Computed values

Q: What does QSGW give for Mg2HgSe2Te [Cm]?
A: The calculated minimum direct energy gap is 2.756 eV.

Q: What does GGA-PBEsol give for BeAs2 [C2/c] (at p = 12 GPa)?
A: The calculated minimum direct energy gap is 0.236 eV.

Task: estimate the HSE result for 8H-SiC.
Answer: calculated minimum direct energy gap 3.892 eV and median optical transition energy 8.892 eV
Experimentally, SiC (cubic, F-43m) has a smallest direct gap of 6.0 eV (300 K).

Q: What does HSE give for orthorhombic CsPbBr3 (+2% uniaxial strain parallel to [001])?
A: The calculated minimum direct energy gap is 3.894 eV.